Calculated properties

ordered InP0.75As0.25 (Cm) was studied in PET-MAD-S 1.6 (machine-learned potential), where its elastic Debye temperature equals 270.6 K.
A neutral gallium-on-phosphorus antisite defect (Ga_P) (site 1 of 2) in Ga4 N1 P3 (Amm2) (32-atom host supercell, chemical potentials taken from the elemental phases) was studied in PET-OMat-S (machine-learned potential), where its formation energy equals 2.56 eV.
Within PBEsol, C3 Hf2 Ti1 (P-3m1) is found to have a lowest optical phonon at the zone centre (negative if imaginary) of 126.3 cm⁻¹.
The (101) surface of TlSe-type TlInTe2 (I4/mcm) (5.4 Å film) was studied in PBE, where its ionization potential equals 4.85 eV.
Within PBEsol, Ba5 O6 Sr1 (C2/m) is found to have a lattice constant a of 20.08 Å, a lattice constant b of 3.865 Å and a lattice constant c of 6.706 Å.
A free-standing 2D crystal of Ga2 Ge1 Pb1 Te2 (C2/m) (2-layer slab) was studied in r²SCAN+D3(BJ), where its mean distance to the nearest neighbour equals 2.594 Å, its height between the outermost atoms equals 20.47 Å and its mean spacing of the layers equals 11.93 Å.
In1 N3 Sc1 Y1 (Imm2) was studied in PBE, where its volume equals 13.1 Å³/atom.
Sb substituting for Pd in K2PdCl4 (P4/mmm) (1 in 4) was studied in SCAN (remark: doubtful: it includes the strain energy of another functional's geometry), where its substitution energy equals 0.48 eV.